Calculated properties

Ta4Co7Ag (R-3m), neutral Ta vacancy (next to 3 Ag, 9 Co and 4 Ta), 36-atom cell / r2SCAN meta-GGA / density of electronic states g(E) within roughly 0.4 eV on either side of the Fermi level: 1.026 states/eV per atom / spin polarisation near the Fermi level: -6.59 % / largest atomic spin magnetic moment: 1.701 μ_B
SrPdIn4 (P21/m), Ni substituting for Pd, 1 in 4 / HSE06 hybrid DFT / density of electronic states g(E) within roughly 0.4 eV on either side of the Fermi level: 0.340 states/eV per atom
RuIr$_6$Ga (P4/mmm), neutral B at an interstitial site ($\mathrm{B_{i}}$), 32-atom supercell / r²SCAN+D3(BJ)+SOC / density of electronic states g(E) within roughly 0.4 eV on either side of the Fermi level: 0.648 states/eV per atom
Hf$_2$Zr$_5$C$_3$N$_4$ (Cm) / DFT (PBEsol) / density of electronic states g(E) within roughly 0.4 eV on either side of the Fermi level: 0.230 states/eV per atom
Pt₂RhSc (P4/mmm), Hf replacing Sc, substituted fraction x = 1/8 / DFT (PBEsol) / density of electronic states g(E) within roughly 0.4 eV on either side of the Fermi level: 0.758 states/eV per atom
Ta$_3$NbC$_4$ (R-3m) / DFT (PBEsol) / density of electronic states g(E) within roughly 0.4 eV on either side of the Fermi level: 0.322 states/eV per atom
V (Im-3m), Bi at a substitutional site ($\mathrm{Bi_{V}}$), 1/32 substitution / vdW-DF-cx / density of electronic states g(E) within roughly 0.4 eV on either side of the Fermi level: 1.475 states/eV per atom
Nb3V2N5 (Cm) / AM05 / density of electronic states g(E) within roughly 0.4 eV on either side of the Fermi level: 0.220 states/eV per atom
HfFe$_5$ (F-43m) / r2SCAN meta-GGA / density of electronic states g(E) within roughly 0.4 eV on either side of the Fermi level: 0.422 states/eV per atom / spin polarisation near the Fermi level: -21.73 % / largest atomic spin magnetic moment: 2.996 μ_B
Ca2Ga5Al3 (P-4m2) / DFT (PBEsol) / density of electronic states g(E) within roughly 0.4 eV on either side of the Fermi level: 0.269 states/eV per atom
cubic Ti$_2$C, B substitutional on C (BC), 6.25% B doping / r2SCAN meta-GGA / density of electronic states g(E) within roughly 0.4 eV on either side of the Fermi level: 0.513 states/eV per atom
TiCoNiAl$_5$ (I4mm) / DFT-LDA / density of electronic states g(E) within roughly 0.4 eV on either side of the Fermi level: 0.428 states/eV per atom
YRuZn$_2$ (I4/mmm), Hg substitutional on Zn (HgZn), 1/16 substitution / DFT (PBEsol) / density of electronic states g(E) within roughly 0.4 eV on either side of the Fermi level: 0.370 states/eV per atom
Hf2Ti3C4 (C2/m) / N12 / density of electronic states g(E) within roughly 0.4 eV on either side of the Fermi level: 0.281 states/eV per atom
NbGeAs (P4/nmm) / r2SCAN meta-GGA / density of electronic states g(E) within roughly 0.4 eV on either side of the Fermi level: 0.258 states/eV per atom
ScOsGe (P-62m), neutral Os-on-Ge antisite defect (OsGe) (next to 6 Os and 3 Sc), 27-atom supercell / HISS / density of electronic states g(E) within roughly 0.4 eV on either side of the Fermi level: 0.254 states/eV per atom
V$_3$Mo$_2$ (R-3m), neutral vanadium-on-Mo antisite defect, 35-atom supercell / r2SCAN meta-GGA / density of electronic states g(E) within roughly 0.4 eV on either side of the Fermi level: 0.983 states/eV per atom
Pt$_3$NiCuAl$_7$ (Amm2), neutral vacancy on the Al sublattice (VAl) (site 3 of 5), 24-atom supercell / MS-PBEl / density of electronic states g(E) within roughly 0.4 eV on either side of the Fermi level: 0.508 states/eV per atom
Al4NPAs2 (Pmm2) / OFR2 / density of electronic states g(E) within roughly 0.4 eV on either side of the Fermi level: 0.041 states/eV per atom
Zr$_3$Zn$_3$N (Fd-3m) / r²SCAN+SOC / density of electronic states g(E) within roughly 0.4 eV on either side of the Fermi level: 0.604 states/eV per atom
FeMn$_2$S$_4$ (Cm), neutral vacancy on the Fe sublattice (VFe), 28-atom supercell / HSE06 hybrid DFT / density of electronic states g(E) within roughly 0.4 eV on either side of the Fermi level: 0.133 states/eV per atom / spin polarisation near the Fermi level: 3.65 % / total spin magnetic moment of the cell: 1.979 μ_B / largest atomic spin magnetic moment: 4.017 μ_B
ZrNiCuAl (P-6m2), Ti substitutional on Zr (TiZr) (8-fold site), 1/8 substitution / HSE06 hybrid DFT / density of electronic states g(E) within roughly 0.4 eV on either side of the Fermi level: 0.443 states/eV per atom
A15 Mo$_3$Pt (Pm-3n), Ag substitutional on Pt (AgPt), 1/8 substitution / DFT-LDA / density of electronic states g(E) within roughly 0.4 eV on either side of the Fermi level: 0.976 states/eV per atom
Y$_5$Ge$_3$ (P6$_3$/mcm) / DFT-LDA / density of electronic states g(E) within roughly 0.4 eV on either side of the Fermi level: 0.655 states/eV per atom
γ′-TaCo$_3$, Si substitutional on Co (SiCo), 1/24 substitution / optB86b-vdW / density of electronic states g(E) within roughly 0.4 eV on either side of the Fermi level: 0.924 states/eV per atom
L12 PdCu$_3$ (Pm-3m), Nb substitutional on Pd (NbPd), 1/8 substitution / r²SCAN+SOC / density of electronic states g(E) within roughly 0.4 eV on either side of the Fermi level: 0.418 states/eV per atom
LaPtCu4 (F-43m), Zn substituting for Pt, 1 in 4 / r2SCAN meta-GGA / density of electronic states g(E) within roughly 0.4 eV on either side of the Fermi level: 0.445 states/eV per atom
Y3SnC (R-3m), S substituting for C, 1 in 7 / TM / density of electronic states g(E) within roughly 0.4 eV on either side of the Fermi level: 0.490 states/eV per atom
Fe$_3$Ir (P4/mmm), neutral H at an interstitial site ($\mathrm{H_{i}}$), 32-atom supercell / r2SCAN meta-GGA / density of electronic states g(E) within roughly 0.4 eV on either side of the Fermi level: 0.425 states/eV per atom / spin polarisation near the Fermi level: -23.26 % / total spin magnetic moment of the cell: 75.13 μ_B / largest atomic spin magnetic moment: 2.990 μ_B
Ta2CSb2 (R-3m), W substituting for Ta, 1 in 14 / HSE06+D3(BJ) / density of electronic states g(E) within roughly 0.4 eV on either side of the Fermi level: 0.355 states/eV per atom
MoAs$_2$ (C2/m), Al substitutional on Mo (AlMo), 1/12 substitution / DFT (PBEsol) / density of electronic states g(E) within roughly 0.4 eV on either side of the Fermi level: 0.406 states/eV per atom
VB$_3$ (C2/m) / r2SCAN meta-GGA / density of electronic states g(E) within roughly 0.4 eV on either side of the Fermi level: 0.178 states/eV per atom / Voigt–Reuss–Hill shear modulus: 252.9 GPa / polycrystalline Young's modulus (Hill): 580.7 GPa / Hill-averaged Poisson ratio: 0.148 / v$_L$ (polycrystal): 11.67 km s⁻¹ / aggregate shear-wave velocity V$_S$: 7.503 km s⁻¹